optB86b-vdW predicts that a bilayer of α-In2Se3-type Ga2S3 (fourfold side down) on α-In2Se3-type Ga2S3 (fourfold side up) in AcBbA CbBaC stacking (stacking sequence read from the bottom up, capital letters denote anions) (remark: not checked against measurements) has an interlayer shear mode of rigid layers of 16.3 cm-1 and an interlayer breathing mode of rigid layers of 28.1 cm-1.